Within r²SCAN+rVV10, Cr$_2$RbOSe$_2$ in P4/mmm, no. 123 is found to have an average volume per atom of 19.9 Å^3/atom.

Within r²SCAN+U, NiPb$_2$O$_4$ in P$\bar{1}$, no. 2 is found to have an average volume per atom of 15.2 Å^3/atom.